Computed values

BaPtS6 (space group P-1); evGW@r2SCAN; calculated band gap 3.20 eV
orthorhombic Zr4CoCu (space group Cmmm); HISS (remark: without LO-TO splitting); highest zone-center phonon frequency 234 cm-1
Li3AsO4 (space group I-42m); AM05; volume 10.8 Å³/atom
orthorhombic Ta5In3 (space group Cmmm); AM05; density of states within about 0.2 eV of the Fermi level 0.575 states/eV per atom